Calculated properties

GGA-PBEsol run on InSe, free-standing 2D crystal, uniaxially strained by +0.8% along a shortest lattice vector finished: computed smallest direct gap = 1.678 eV
HSE06+D3 run on CH3Cl (space group Cmc21), at 6 GPa finished: computed band gap = 7.13 eV
HSE06 run on cubic Cs₂NaCoC₆N₆ (space group Fm-3m, #225), under biaxial strain of +3.6% in the (001) plane, other dimensions fixed finished: computed smallest direct gap = 6.748 eV, energy relative to the unstrained cell = 7.437 meV/atom, mean in-plane stress, positive in tension = 1.488 GPa
mBEEF run on AgCuSeO4 (space group I-4) finished: computed band gap = 0.00 eV
PBEsol+DMFT run on α-Cr finished: largest lasting moment of a d shell in the paramagnet = 0.127 μB, largest instantaneous moment of a d shell = 1.928 μB, mass enhancement of the quasiparticles = 1.235
SevenNet-0 (machine-learned potential) run on orthorhombic MnRu₃ (space group Pmmn, #59) finished: lowest optical phonon at the zone centre (negative if imaginary) = 56.93 cm⁻¹
HSE06 run on SrCaTi4O8 (space group Amm2) (remark: doubtful) finished: computed smallest direct gap = 0.745 eV
GGA-PBEsol run on monoclinic PdTi₂Te₄ (space group C2/m, #12) finished: density of states within about 0.2 eV of the Fermi level = 0.731 states/eV per atom
HISS run on tetragonal InCrFCl₂ (space group P4/mmm, #123), collinear up-up-down state finished: largest spin moment on one atom = 3.119 μB, energy relative to the parallel start = -8.359 meV per Cr atom
HSE06 run on trigonal Ca₂PdAu₃In₂ (space group P3m1, #156), +2% biaxial strain parallel to (0001) finished: computed band gap = 0.00 eV
GGA-PBEsol run on tetragonal Li₅PTe (space group P4/mmm, #123), same cell size and shape as Li₅PSe finished: computed smallest direct gap = 1.627 eV
HSE06+D3 run on monoclinic TeO₂ (space group C2/c, #15), shear strain of +3% between the [100] and [010] directions finished: mean distance to the nearest neighbour = 1.904 Å, shortest distance from O to its first shell of neighbours = 1.902 Å, longest distance from O to its first shell of neighbours = 2.078 Å